compound, case, theory, result
gas-phase oxidative addition Ir(C2H4)Cp + HCl → IrH(C2H4)CpCl, -, ωB97X-D3(BJ), "Cl–H distance in the product (broken bond) 2.60 angstrom; Mayer bond order of the broken Cl-H bond in the product 0.00; product Ir-Cl bond length (bond formed by the reaction) 2.35 angstrom; Ir-Cl Mayer BO (bond formed, product) 0.80; product Ir-H bond length (bond formed by the reaction) 1.57 angstrom; Ir-H Mayer BO (bond formed, product) 0.84"
reactant complex of the gas-phase oxidative addition Ru(CH3)Cp(CO) + HCl → RuH(CH3)CpCl(CO), singlet, ωB97X-D3(BJ), interatomic distance R(Cl-H) for the bond cleaved during the reaction 1.29 angstrom; MBO of the Cl–H bond that breaks in the reaction 0.93; Ru-Cl internuclear distance for the bond formed in going from reactants to products 2.43 angstrom; Ru-Cl Mayer bond order (bond formed by the reaction) 0.44; Ru-H internuclear distance for the bond formed in going from reactants to products 2.98 angstrom; Ru-H Mayer bond order (bond formed by the reaction) 0.00